First-principles data

| Compound | Case | Functional | Remark | Log10 of the rate constant in cm³ molecule⁻¹ s⁻¹ (100 °C, high-pressure limit) | Log10 of the rate constant in cm³ molecule⁻¹ s⁻¹ (200 °C, high-pressure limit) | Log10 of the rate constant in cm³ molecule⁻¹ s⁻¹ (300 °C, high-pressure limit) | Log10 of the rate constant in cm³ molecule⁻¹ s⁻¹ (400 °C, high-pressure limit) |
|---|---|---|---|---|---|---|---|
| the gas-phase protolysis TiI4 + CH3OH → Ti(CH3O)I3 + HI | - | transition-state theory with Eckart tunneling on CCSD(T)//ωB97X-D3(BJ) | the same calculation in ωB97M-V missed its lab check on rates; its basis overbinds saddles with such heavy atoms, so the barrier is probably too low | -16.8 | -16.0 | -15.4 | -15.0 |
| gas-phase reaction Mo(MeCp)(CO)(NO) + SiH3OH → MoH(OSiH3)(MeCp)(CO)(NO) | second reactant: a molecular model of a lone silanol, in its smallest model; surface modeled: silica | transition-state theory with Eckart tunneling on r2SCAN-D4//ωB97X-D3(BJ) | not checked against measurements; overstated, as the saddle lies below the reactants | -9.9 | -11.0 | -11.7 | -12.2 |
| gas-phase conversion of WCl₆ to W(CH₃O)Cl₅ via protonolysis by CH₃OH with release of HCl | - | transition-state theory with Eckart tunneling on ωB97M-V//ωB97X-D3(BJ) (ωB97X-V for some structures) | this method missed its lab check on rates; part of the path wasn't followed, so the barrier may be higher | -22.4 | -20.6 | -19.3 | -18.4 |
| the gas-phase abstraction Rh(EtCp)(chd) + H → Rh(cyclo[C(CHCH3)CHCHCHCH])(chd) + H2 | chd: 1,3-cyclohexadiene | transition-state theory with Eckart tunneling on PW6B95-D3(BJ)//ωB97X-D3(BJ) | not checked against measurements | -11.5 | -11.3 | -11.1 | -10.9 |
| the gas-phase oxidative addition RhH(CO)3 + H2 → RhH3(CO)3 | - | transition-state theory with Eckart tunneling on r2SCAN-D4//ωB97X-D3(BJ) | the same calculation in ωB97M-V missed its lab check on rates; a lower saddle may exist; overstated, as the saddle lies below the reactants; may be far slower at low pressure | -11.8 | -11.9 | -11.9 | -11.9 |
| gas-phase conversion of TaCl₅ to Ta(HCOO)Cl₄ via protonolysis by HCOOH with release of HCl | - | transition-state theory with Eckart tunneling on CCSD(T)//ωB97X-D3(BJ) | the same calculation in ωB97M-V missed its lab check on rates; its basis overbinds saddles with such heavy atoms, so the barrier is probably too low | -12.8 | -12.9 | -12.9 | -12.9 |
| gas-phase ligand exchange Ir(C2H4)2Cp + AlCl3 → Ir(C2H4)2Cl + AlCpCl2 | - | transition-state theory with Eckart tunneling on PW6B95-D3(BJ)//ωB97X-D3(BJ) | not checked against measurements; in ωB97M-V at 300 °C it's limited by the products' separation, so only an upper bound; a lower saddle may exist; the pair may be trapped as a complex | -29.7 | -25.1 | -22.1 | -19.9 |
| the gas-phase protolysis TaF5 + HI → TaF4I + HF | - | transition-state theory with Eckart tunneling on PW6B95-D3(BJ)//ωB97X-D3(BJ) | the same calculation in ωB97M-V missed its lab check on rates | -18.7 | -17.5 | -16.7 | -16.1 |